Crystal	Symmetry	Functional	Result
Li8N2Te	I41md	r²SCAN	elastic constant (C11) 107 GPa; elastic constant (C12) 23.9 GPa; elastic constant (C13) 21.8 GPa; elastic constant (C33) 102 GPa; elastic constant (C44) 37.0 GPa; elastic constant (C66) 41.5 GPa
wurtzite AlAs	-	r²SCAN	elastic constant (C11) 141 GPa; elastic constant (C12) 51.0 GPa; elastic constant (C13) 34.9 GPa; elastic constant (C33) 161 GPa; elastic constant (C44) 35.7 GPa
NaNbS6	Cc	r²SCAN	elastic constant (C44) 11.6 GPa; elastic constant (C55) 16.2 GPa; elastic constant (C66) 11.2 GPa; elastic constant (C15) 3.4 GPa; elastic constant (C25) -1.1 GPa; elastic constant (C35) -2.1 GPa
Ba2LaInO5	Cmc21	r²SCAN	elastic constant (C11) 169 GPa; elastic constant (C12) 77.6 GPa; elastic constant (C13) 45.0 GPa; elastic constant (C22) 163 GPa; elastic constant (C23) 76.4 GPa; elastic constant (C33) 85.2 GPa